Simulation summary

Formula & System & Theory & Remark & Result \\
\hline
Mg-decorated Σ13 [001](320) symmetrical tilt boundary in fcc copper & occupying Cu lattice sites, 4.34 solutes per nm² & DFT-r2SCAN & - & closest Mg-Cu approach 2.69 angstrom; QTAIM (Bader) atomic charge of the Mg solute 1.59 e; increase in normal expansion over the pure, solute-free grain boundary 0.23 angstrom \\
SiO2 on Si(110) & Si dangling bond (backed by three Si, a centre of the Pb family) near the interface, at a depth of 0.9 Å in the Si from interface 2 & HISS & one site in one model; the same calculation in HSE06 failed its lab check & spacing of the (q/q−1) and (q+1/q) charge transition levels, U_eff = ε(q/q−1) − ε(q+1/q), at q = 0 1.23 eV \\
decomposition of surface-bound CHNH2 to CNH2* and H* on Ru/Si-terminated CsCl-type RuSi (110) & - & harmonic transition-state theory on RPBE//rev-vdW-DF2 & - & log10 of the rate constant of the forward reaction in s⁻¹ at 200 °C 4.3; log10 of the rate constant of the forward reaction in s⁻¹ at 300 °C 5.6; log10 of the rate constant of the forward reaction in s⁻¹ at 400 °C 6.5; log10 of the reverse rate constant in s⁻¹ at 300 °C, per site at unit coverages 9.1 \\
product complex of the gas-phase ligand exchange Mo(CH2CHCH2)Cp(CO)2 + Si2H6 → MoHCp(CO)2 + CH2CHCH2SiH2SiH3 & in the singlet electronic state & r²SCAN-D4//ωB97X-D3(BJ) & not checked against measurements & enthalpy minus the summed enthalpies of the isolated reactants, all at 298 K 2.7 kJ/mol \\